Computed values

Crystal  Space group  System  Functional  Remark  Maximum zone-center phonon frequency (no LO-TO splitting) [1/cm]
La2NiCuGe2  No. 187  -  PET-OMat-S (machine-learned potential)  without LO-TO splitting  215
Sr3Au2Mg2P4  No. 164  -  PET-OMAD-S (machine-learned potential)  without LO-TO splitting  321
PbCl2  No. 11  +1.5% biaxial (100) strain at constant perpendicular cell length  vdW-DF2  without LO-TO splitting  179
CaZnAl2  No. 166  -  PET-OMAD-S (machine-learned potential)  without LO-TO splitting  279
In4GaSb3As2  R3m  -  PBEsol  without LO-TO splitting  237
CsSrF3  No. 167  -  PBEsol  without LO-TO splitting  419
Sn3PbSi2  No. 44  +3.6% biaxial (100) strain at constant perpendicular cell length  r2SCAN  without LO-TO splitting  302
TiTa4Mo  C2/m  -  PBEsol  without LO-TO splitting  239